## ordered ScAs0.5P0.5 (R-3m, No. 166)
DFT-LDA results
net spin moment: 0.00 μ_B/atom

## ScHf7N10 (Pm, No. 6)
r2SCAN meta-GGA results
net spin moment: 0.00 μ_B/atom

## KAgSe (P4/nmm, No. 129)
r2SCAN+rVV10 results
net spin moment: 0.00 μ_B/atom

## Tb2TeS2 (Immm, No. 71)
r2SCAN meta-GGA results
remark: 4f moments left out
net spin moment: 0.00 μ_B/atom